Simulation summary

HSEsol run on Ti12NiAl3 [P4/mmm], neutral Al vacancy (site 2 of 2), 32-atom cell finished: density of electronic states g(E) within roughly 0.4 eV on either side of the Fermi level = 0.853 states/eV per atom
r2SCAN meta-GGA run on SrRhAs [P213] finished: density of electronic states g(E) within roughly 0.4 eV on either side of the Fermi level = 0.307 states/eV per atom
HSE06 hybrid DFT run on TaSi7C8 [Cm], neutral Ta-on-Si antisite (site 7 of 7), 32-atom cell finished: density of electronic states g(E) within roughly 0.4 eV on either side of the Fermi level = 0.173 states/eV per atom
LAK run on HfZrTi6N8 [Fmmm] finished: density of electronic states g(E) within roughly 0.4 eV on either side of the Fermi level = 0.395 states/eV per atom
HSE06 hybrid DFT run on Sc2Pt5Ge [Pbam], point defect Au_Pt (site 2 of 3), 10% Au doping finished: density of electronic states g(E) within roughly 0.4 eV on either side of the Fermi level = 0.316 states/eV per atom
DFT (PBEsol) run on Co6Ni4ZnSi19 [C2] finished: density of electronic states g(E) within roughly 0.4 eV on either side of the Fermi level = 0.279 states/eV per atom
HISS run on SrCa3Pd4P4 [Pmm2] finished: density of electronic states g(E) within roughly 0.4 eV on either side of the Fermi level = 0.318 states/eV per atom
AM05 run on Y5Co2Si [Fmmm] finished: density of electronic states g(E) within roughly 0.4 eV on either side of the Fermi level = 1.058 states/eV per atom
r2SCAN meta-GGA run on Ta3Mo2 [I4/mmm], neutral point defect H_i, supercell size: 25 atoms finished: density of electronic states g(E) within roughly 0.4 eV on either side of the Fermi level = 0.779 states/eV per atom
r2SCAN+SOC run on B2 ruthenium monosilicide, point defect Pb_Ru, 25% Pb doping finished: density of electronic states g(E) within roughly 0.4 eV on either side of the Fermi level = 0.385 states/eV per atom
DFT (PBEsol) run on La2Cr2CSi2 [I4/mmm], point defect Sb_Si, 10% Sb doping finished: density of electronic states g(E) within roughly 0.4 eV on either side of the Fermi level = 0.925 states/eV per atom
r2SCAN+SOC run on In7N2P2Sb3 [R3m], neutral point defect v_In (site 1 of 7), supercell size: 42 atoms finished: density of electronic states g(E) within roughly 0.4 eV on either side of the Fermi level = 0.176 states/eV per atom
HSE06 hybrid DFT run on Mn3Fe8Si5 [Pm-3m] finished: density of electronic states g(E) within roughly 0.4 eV on either side of the Fermi level = 0.222 states/eV per atom, near-E_F spin polarization = 66.56 %, maximum spin magnetic moment on a single atom = 3.463 Bohr magnetons
v2-sregTM run on tetragonal SrCuO2, point defect Er_Sr, 1-in-8 replacement finished: density of electronic states g(E) within roughly 0.4 eV on either side of the Fermi level = 0.161 states/eV per atom, near-E_F spin polarization = -1.71 %, total spin moment per cell = 3.035 Bohr magnetons, maximum spin magnetic moment on a single atom = 2.916 Bohr magnetons
SG4 run on LaNi2Ga [R-3m], Fe substituting for Ni, 1 in 16 finished: density of electronic states g(E) within roughly 0.4 eV on either side of the Fermi level = 0.739 states/eV per atom
N12 run on LaScC [Pmmn] finished: density of electronic states g(E) within roughly 0.4 eV on either side of the Fermi level = 1.026 states/eV per atom